Simulation summary

Compound	Space group	System	Theory	Result
tetragonal LiVO2F2	I41md, no. 109	-	HSE06	computed Eg (direct) 4.69 eV
CuAlPN3	C2221	-	HSEsol	net magnetization 0.0 μB/atom
orthorhombic TaWFeB2	Cmmm, no. 65	-	r²SCAN with spin-orbit coupling, self-consistent	self-consistent r2SCAN magnetocrystalline anisotropy constant K 4.83 MJ/m³; MAE per magnetic atom (r2SCAN, self-consistent) 1.633 meV
rhombohedral In6TeO12	R-3, no. 148	-	r2SCAN	G 66 GPa; modulus of elasticity in tension 175 GPa
orthorhombic TaPdSi	Pnma, no. 62	-	r2SCAN	theoretical density 11.70 g/cm^3; energy above the convex hull of competing phases 35 meV/atom; cohesive energy (E_coh) 6.20 eV per atom; density of states at the Fermi level 0.52 per eV per atom
Cs5Au7As4	P-3m1	-	HSE06	computed Eg (direct) 2.04 eV
NaLiTiO3	C2/m	-	r2SCAN	computed energy band gap 3.5 eV
monoclinic Ni4TeO8	C2/m, no. 12	-	HSE06	band gap narrowing due to parallel spin alignment (HSE06) -0.16 eV; HSE06 energy gap of the FM spin configuration 1.94 eV
monoclinic Hf5Sn2S12	C2/m, no. 12	nonmagnetic calculation	PBE	computed energy band gap 0.6 eV
hexagonal Ta2ReB6	P-6m2, no. 187	-	PBE	volume 10 Å³ per atom
CeRh	Cmcm	-	PBE	theoretical density 9.19 g/cm^3; energy above the convex hull of competing phases -90 meV/atom; cohesive energy (E_coh) 5.80 eV per atom; density of states at the Fermi level 1.85 per eV per atom
tetragonal ZrRe4B4	P42/n, no. 86	-	r2SCAN	Fermi-level density of states projected onto boron p orbitals 0.056 per eV per atom of any kind
trigonal BeAlB2	P3m1, no. 156	-	r2SCAN	ΔEf 0.0 eV per atom
SrAuAs	P63/mmc	-	r2SCAN	ΔEf -1.1 eV per atom
Ti2Ni2InSb	R3m	-	r2SCAN	net magnetization 0.0 μB/atom
monoclinic HfTiMn4Rh6	C2/m, no. 12	-	r2SCAN	largest atom-resolved magnetic moment 3.95 μ_B; spontaneous magnetization 1.21 T; absolute spin polarisation at the Fermi level 57 %; energy of the lowest non-ferromagnetic order relative to the ferromagnetic state 34 meV per magnetic atom